| Crystal | Case | Method | Remark | Result |
|---|---|---|---|---|
| amorphous HfO2 surface with an OH density of 6.7 nm⁻² | reaction O-[C3H7Cl2Si]* + HfCp(NMe2)3 → O-Hf(C5H5)(NMe2)2* + [C3H7Cl2Si]NMe2* (HfCp(NMe2)3 = (cyclopentadienyl)tris(dimethylamido)hafnium) at a full inhibitor layer of trichloro(propyl)silane (bound by Si(nPr)Cl3 + H* → SiC3H7Cl2* + HCl; 2.5 per nm²), less one molecule per cell,, 1.19 nm² cell, gas at 10 Pa | transition-state theory on HSE06-D3(BJ)//r²SCAN+rVV10 | not checked against measurements; one patch of a glass that a learned potential made; other bonds change too; with estimated vibrations | base-10 logarithm of the per-site net rate in s⁻¹ at 150 °C, assuming no competing reactions -19.5; base-10 logarithm of the per-site net rate in s⁻¹ at 250 °C, assuming no competing reactions -17.2; base-10 logarithm of the per-site net rate in s⁻¹ at 350 °C, assuming no competing reactions -15.5 |
| amorphous Al2O3 with 7.2 OH per nm² | reaction MeSH → SMe* + H* (by S-H scission; MeSH = methanethiol), 1.11 nm² cell, gas at 10 Pa | transition-state theory on optB88-vdW//r²SCAN+rVV10 | r2SCAN+rVV10 missed its lab check on sticking probabilities; one patch of a glass that a learned potential made; the product can fall back, so it assumes a further step that takes 1 s; the slab has a lower form; with estimated vibrations | base-10 logarithm of the per-site net rate in s⁻¹ at 150 °C, assuming no competing reactions -8.3; base-10 logarithm of the per-site net rate in s⁻¹ at 250 °C, assuming no competing reactions -9.1; base-10 logarithm of the per-site net rate in s⁻¹ at 350 °C, assuming no competing reactions -9.6; base-10 logarithm of the per-site net rate in s⁻¹ at 450 °C, assuming no competing reactions -9.9 |
| clean Ru(0001) | reaction [C5HF6O2]* + HfCl4 → Cl* + [C5HF6O2]HfCl3* at a full inhibitor layer of hexafluoroacetylacetone (enol) (bound by Hhfac → C5HO2F6* + ½ H2; 2.5 per nm²), 1.57 nm² cell, gas at 10 Pa | transition-state theory on optB88-vdW//r²SCAN+rVV10 | not checked against measurements; from a constrained structure, not a true saddle; the product can fall back, so it assumes a further step that takes 1 s; the top may be a constrained point on the way into the layer; with estimated vibrations | base-10 logarithm of the per-site net rate in s⁻¹ at 150 °C, assuming no competing reactions -9.8; base-10 logarithm of the per-site net rate in s⁻¹ at 250 °C, assuming no competing reactions -10.5; base-10 logarithm of the per-site net rate in s⁻¹ at 350 °C, assuming no competing reactions -10.9 |
| clean TiN(100) | reaction Ru(EtCp)(dmpd) → Ru(EtCp)* + dmpd* (Ru(EtCp)(dmpd) = (2,4-dimethylpentadienyl)(ethylcyclopentadienyl)ruthenium) at a full inhibitor layer of acetic acid (bound by AcOH → C2H3O2* + ½ H2; 5.6 per nm²), less one molecule per cell,, 1.78 nm² cell, gas at 10 Pa | transition-state theory on rev-vdW-DF2//r²SCAN+rVV10 | not checked against measurements; a product has no bond to the surface, and might desorb; from a constrained structure, not a true saddle; with estimated vibrations | base-10 logarithm of the per-site net rate in s⁻¹ at 150 °C, assuming no competing reactions -30.1; base-10 logarithm of the per-site net rate in s⁻¹ at 250 °C, assuming no competing reactions -24.7; base-10 logarithm of the per-site net rate in s⁻¹ at 350 °C, assuming no competing reactions -21.0 |
| amorphous SiO2 surface with an OH density of 4.1 nm⁻² | reaction [CHO2]* + Ru(tmm)(CO)3 → [CHO2]Ru(tmm)(CO)2* + CO (Ru(tmm)(CO)3 = tricarbonyl(trimethylenemethane)ruthenium) at a full inhibitor layer of HCOOH (bound by HCOOH + OH* → CHO2* + H2O; 4.1 per nm²), less one molecule per cell,, 1.45 nm² cell, gas at 10 Pa | transition-state theory on r²SCAN+rVV10 | not checked against measurements; an unconfirmed saddle; one patch of a glass that a learned potential made; the slab has a lower form; with estimated vibrations | base-10 logarithm of the per-site net rate in s⁻¹ at 150 °C, assuming no competing reactions -15.9; base-10 logarithm of the per-site net rate in s⁻¹ at 250 °C, assuming no competing reactions -13.2; base-10 logarithm of the per-site net rate in s⁻¹ at 350 °C, assuming no competing reactions -11.3 |
| clean W(110) | reaction Ru(EtCp)2 → C14H17Ru* + H* (by C-H scission; Ru(EtCp)2 = bis(ethylcyclopentadienyl)ruthenium) at a full inhibitor layer of acetic acid (bound by AcOH → C2H3O2* + ½ H2; 7.4 per nm²), 1.48 nm² cell, gas at 10 Pa | transition-state theory on r²SCAN+rVV10 | not checked against measurements; from a constrained structure, not a true saddle; the final products' energy is unknown; the inhibitors move aside, over an unknown barrier; with estimated vibrations | base-10 logarithm of the per-site net rate in s⁻¹ at 150 °C, assuming no competing reactions -35.7; base-10 logarithm of the per-site net rate in s⁻¹ at 250 °C, assuming no competing reactions -29.2; base-10 logarithm of the per-site net rate in s⁻¹ at 350 °C, assuming no competing reactions -24.8 |
| amorphous TiO2 surface with an OH density of 4.1 nm⁻² | reaction O-H* + Hf(NMe2)4 → O-Hf(NMe2)3* + HNMe2 (Hf(NMe2)4 = tetrakis(dimethylamido)hafnium) at a full inhibitor layer of pyridine (bound by pyridine + H* → C5H6N*; 1.4 per nm²), less one molecule per cell,, 1.46 nm² cell, gas at 10 Pa | transition-state theory on rev-vdW-DF2//r²SCAN+rVV10 | not checked against measurements; from a constrained structure, not a true saddle; one patch of a glass that a learned potential made; with estimated vibrations | base-10 logarithm of the per-site net rate in s⁻¹ at 150 °C, assuming no competing reactions 4.1; base-10 logarithm of the per-site net rate in s⁻¹ at 250 °C, assuming no competing reactions 4.1; base-10 logarithm of the per-site net rate in s⁻¹ at 350 °C, assuming no competing reactions 4.0 |
| Cu native-oxide surrogate, Cu2O(100) with 5.6 bridging OH per square nanometer | reaction O-H* + Hf(NMe2)4 → O-Hf(NMe2)3* + HNMe2 (Hf(NMe2)4 = tetrakis(dimethylamido)hafnium) at a full inhibitor layer of aniline (bound by aniline + OH* → C6H6N* + H2O; 4.2 per nm²), less one molecule per cell,, 1.43 nm² cell, gas at 10 Pa | transition-state theory on HSE06-D3(BJ)//r²SCAN+rVV10 | not checked against measurements; with estimated vibrations | base-10 logarithm of the per-site net rate in s⁻¹ at 150 °C, assuming no competing reactions -15.6; base-10 logarithm of the per-site net rate in s⁻¹ at 250 °C, assuming no competing reactions -13.8; base-10 logarithm of the per-site net rate in s⁻¹ at 350 °C, assuming no competing reactions -12.7 |
| clean Mo(110) | reaction Hf(NMe2)4 → Hf(NMe2)3* + NMe2* (Hf(NMe2)4 = tetrakis(dimethylamido)hafnium) at a full inhibitor layer of ethanol (bound by EtOH → C2H5O* + ½ H2; 5.9 per nm²), 1.54 nm² cell, gas at 10 Pa | transition-state theory on r²SCAN+rVV10 | not checked against measurements; a product has no bond to the surface, and might desorb; the product can fall back, so it assumes a further step that takes 1 s; with estimated vibrations | base-10 logarithm of the per-site net rate in s⁻¹ at 150 °C, assuming no competing reactions -35.9; base-10 logarithm of the per-site net rate in s⁻¹ at 250 °C, assuming no competing reactions -32.7; base-10 logarithm of the per-site net rate in s⁻¹ at 350 °C, assuming no competing reactions -30.5 |
| wurtzite CoO(0001) with 5.7 bridging OH per nm² (a model of cobalt's native oxide) | reaction O-H* + Ru(tmm)(CO)3 → O-Ru(CO)3(tmm·H)* (Ru(tmm)(CO)3 = tricarbonyl(trimethylenemethane)ruthenium) at a full inhibitor layer of acetic acid (bound by AcOH + OH* → C2H3O2* + H2O; 5.7 per nm²), less one molecule per cell,, 1.40 nm² cell, gas at 10 Pa | transition-state theory on r²SCAN+rVV10 | not checked against measurements; a higher saddle may lie on the way; an unconfirmed saddle; other bonds change too; with estimated vibrations | base-10 logarithm of the per-site net rate in s⁻¹ at 150 °C, assuming no competing reactions -11.7; base-10 logarithm of the per-site net rate in s⁻¹ at 250 °C, assuming no competing reactions -9.7; base-10 logarithm of the per-site net rate in s⁻¹ at 350 °C, assuming no competing reactions -8.3 |
| clean Co(0001) | reaction Mo(MeCp)(CO)2(NO) → Mo(MeCp)(CO)(NO)* + CO* (Mo(MeCp)(CO)2(NO) = dicarbonyl(methylcyclopentadienyl)(nitrosyl)molybdenum), 0.84 nm² cell, gas at 10 Pa | transition-state theory on optB88-vdW//r²SCAN+rVV10 | r2SCAN+rVV10 missed its lab check on sticking probabilities; a higher saddle may lie on the way; the product can fall back, so it assumes a further step that takes 1 s | base-10 logarithm of the per-site net rate in s⁻¹ at 150 °C, assuming no competing reactions 3.5; base-10 logarithm of the per-site net rate in s⁻¹ at 250 °C, assuming no competing reactions 3.0; base-10 logarithm of the per-site net rate in s⁻¹ at 350 °C, assuming no competing reactions 2.7; base-10 logarithm of the per-site net rate in s⁻¹ at 450 °C, assuming no competing reactions 2.4 |
| bare C54-TiSi2(001) | reaction Ru(tmm)(CO)3 → Ru(CO)3* + tmm* (Ru(tmm)(CO)3 = tricarbonyl(trimethylenemethane)ruthenium) at a full inhibitor layer of butanethiol (bound by BuSH → C4H9S* + H*; 5.1 per nm²), 1.57 nm² cell, gas at 10 Pa | transition-state theory on rev-vdW-DF2//r²SCAN+rVV10 | not checked against measurements; a surface atom is drawn up, over an unknown barrier; from a constrained structure, not a true saddle; its electronic state is in doubt; other bonds change too; the final products' energy is unknown; the slab has a lower form; with estimated vibrations | base-10 logarithm of the per-site net rate in s⁻¹ at 150 °C, assuming no competing reactions -45.0; base-10 logarithm of the per-site net rate in s⁻¹ at 250 °C, assuming no competing reactions -36.8; base-10 logarithm of the per-site net rate in s⁻¹ at 350 °C, assuming no competing reactions -31.3 |
| clean Cu(111) | reaction [C4H9S]* + SiH3(NiPr2) → NiPr2* + [C4H9S]SiH3 (SiH3(NiPr2) = (diisopropylamino)silane) at a full inhibitor layer of butanethiol (bound by BuSH → C4H9S* + ½ H2; 6.1 per nm²), 1.48 nm² cell, gas at 10 Pa | transition-state theory on rev-vdW-DF2//r²SCAN+rVV10 | not checked against measurements; a surface atom is drawn up, over an unknown barrier; an inhibitor lifts off the surface, over an unknown barrier; from a constrained structure, not a true saddle; the final products' energy is unknown; with estimated vibrations | base-10 logarithm of the per-site net rate in s⁻¹ at 150 °C, assuming no competing reactions -38.5; base-10 logarithm of the per-site net rate in s⁻¹ at 250 °C, assuming no competing reactions -31.4; base-10 logarithm of the per-site net rate in s⁻¹ at 350 °C, assuming no competing reactions -26.5 |
| native-oxide model for ruthenium consisting of a disordered RuO2 layer on Ru(0001) with 3.8 OH per square nanometre | reaction Ru(tmm)(CO)3 → Ru(tmm)(CO)2* + CO (Ru(tmm)(CO)3 = tricarbonyl(trimethylenemethane)ruthenium) at a full inhibitor layer of butanethiol (bound by BuSH + OH* → C4H9S* + H2O; 3.8 per nm²), 1.57 nm² cell, gas at 10 Pa | transition-state theory on optB88-vdW//r²SCAN+rVV10 | not checked against measurements; a higher saddle may lie on the way; from a constrained structure, not a true saddle; its electronic state is in doubt; one patch of a glass that a learned potential made; other bonds change too; the true top may be higher; with estimated vibrations | base-10 logarithm of the per-site net rate in s⁻¹ at 150 °C, assuming no competing reactions -29.8; base-10 logarithm of the per-site net rate in s⁻¹ at 250 °C, assuming no competing reactions -24.4; base-10 logarithm of the per-site net rate in s⁻¹ at 350 °C, assuming no competing reactions -20.6 |
| a-Si3N4 with 4.3 NH2/nm² and 4.3 NH/nm² | reaction [CH3O3S]* + Ru(tmm)(CO)3 → [CH3O3S]Ru(tmm)(CO)2* + CO (Ru(tmm)(CO)3 = tricarbonyl(trimethylenemethane)ruthenium) at a full inhibitor layer of methanesulfonic acid (bound by MeSO3H + NH2* → CH3SO3* + NH3; 3.4 per nm²), 1.16 nm² cell, gas at 10 Pa | transition-state theory on r²SCAN+rVV10 | not checked against measurements; an unconfirmed saddle; its edge-sharing tetrahedra may be unusually reactive; one patch of a glass that a learned potential made; the slab has a lower form; with estimated vibrations | base-10 logarithm of the per-site net rate in s⁻¹ at 150 °C, assuming no competing reactions -16.4; base-10 logarithm of the per-site net rate in s⁻¹ at 250 °C, assuming no competing reactions -13.3; base-10 logarithm of the per-site net rate in s⁻¹ at 350 °C, assuming no competing reactions -11.2 |
| amorphous Ta2O5 with 4.7 OH per nm² | reaction Ru(tmm)(CO)3 → Ru(tmm)(CO)2* + CO (Ru(tmm)(CO)3 = tricarbonyl(trimethylenemethane)ruthenium) at a full inhibitor layer of trimethoxy(propyl)silane (bound by Si(nPr)(OMe)3 + H* → SiC5H13O2* + CH4O; 1.6 per nm²), less one molecule per cell,, 1.27 nm² cell, gas at 10 Pa | transition-state theory on HSE06-D3(BJ)//r²SCAN+rVV10 | not checked against measurements; an unconfirmed saddle; one patch of a glass that a learned potential made; the slab has a lower form; with estimated vibrations | base-10 logarithm of the per-site net rate in s⁻¹ at 150 °C, assuming no competing reactions -11.8; base-10 logarithm of the per-site net rate in s⁻¹ at 250 °C, assuming no competing reactions -9.7; base-10 logarithm of the per-site net rate in s⁻¹ at 350 °C, assuming no competing reactions -8.3 |